Computed values

DFT-HSE06 predicts that La2Zr2O7 in Fd-3m has a theoretical least direct gap of 5.65 eV, a density of 6.06 g/cm³ and an energy above competing phases of -54 meV/atom. In experiments on it, the density is 6 g/cm³ (pyrochlore, theoretical density from XRD lattice parameter, X-ray diffraction).

r2SCAN+D4 gives Hf<sub>2</sub>GeTe<sub>2</sub> in P6<sub>3</sub>/mmc, #194 an energy of formation of -0.82 eV/atom.

DFT-r2SCAN predicts that the (10-2) surface of HfTa<sub>3</sub>N<sub>6</sub> in P2<sub>1</sub>/m, #11 has a surface energy of 1.47 J/m2.

DFT-r2SCAN gives BaBr<sub>2</sub>F<sub>8</sub> in I-4, #82 an electronic permittivity by r2SCAN of 2.53.